Calculated properties

Formula  Case  Functional  Remark  Result
β-trisilicon tetranitride  carbon replacing silicon paired with a hydrogen interstitial defect (C_{Si}–H_{i}), charge +1, atom: N with 1 H at 1.01 Å and 2 Si at 1.70 Å, 1.0 Å from the defect  HSE06 ΔSCF on r²SCAN geometries  such values missed their lab check  N 1s BE shift referenced to the same crystallographic site in the pristine host 0.34 eV; N 1s core-level binding energy shift relative to the average over N sites in the perfect crystal 0.04 eV
adsorbate-free Ru(0001)  N atom (bonded to 2 H and C, and to Ru of the surface) of intact adsorbed tBuNH2, surface concentration Γ = 0.99 nm⁻²  RPBE ΔSCF on r²SCAN+rVV10 geometries  not checked against measurements  core-level N 1s binding-energy shift (relative to N bonded to 2 H and C in gaseous tBuNH2, after adding the adsorbate-free surface's work function) -0.08 eV
SiO2(101) (α-cristobalite, single SiOH: 4.9 nm⁻²)  N atom (in C10H24MoN3; bonded to C and Mo; accepting an H bond from O; one of 2 alike) of the adsorbed product of the step O-H* + Mo(NtBu)2(NMe2)2 → O-Mo(NtBu)2(NMe2)* + HNMe2, surface concentration Γ = 0.61 nm⁻²  PBEsol ΔSCF on r²SCAN+rVV10 geometries  not checked against measurements; the product may have lower forms  core-level N 1s binding-energy shift (relative to N bonded to C and Mo in gaseous Mo(NtBu)2(NMe2)2) 0.69 eV
baddeleyite-type hafnium dioxide  nitrogen interstitial defect (N_{i}), charge -1, on the O site with 3 Hf at 2.04 to 2.14 Å, atom: N with 1 O at 1.51 Å and 3 Hf at 2.09 to 2.15 Å, part of the defect  PBEsol ΔSCF on r²SCAN geometries  such values missed their lab check  N 1s core-level shift with respect to N_O in the -1 charge state 1.98 eV